Calculated properties

When IrGeP in Pmn21 (T = 600 K) is calculated with DFT-r2SCAN, the lattice thermal conductivity within one 100 nm grain (a) is 9.2 W/(m K), the lattice thermal conductivity within one 100 nm grain (b) is 7.2 W/(m K) and the lattice thermal conductivity within one 100 nm grain (c) is 8.3 W/(m K).